DFT results

Formula; Space group; Method; Result
CsNaI2F4; No. 15; r2SCAN+rVV10; volume 23 Å³ per atom
Y2C2HCl; No. 8; r²SCAN; formation energy -1.0 eV per atom
HgZn2Cl6; C2; r2SCAN+rVV10; "change of the mean refractive index with pressure 47.44 10⁻³ per GPa; largest acousto-optic figure of merit for longitudinal sound 96.64 10⁻¹⁵ s³/kg; largest Brillouin figure n⁷p²/ρv 755.2 10⁻⁹ m² s/kg"
UHfC2; No. 141; r²SCAN; "largest atomic moment 0.68 μB; magnetisation 0.00 T; size of the spin polarisation at Fermi level 0.0 %; lead of parallel spins over the best other order -8.7 meV per magnetic atom"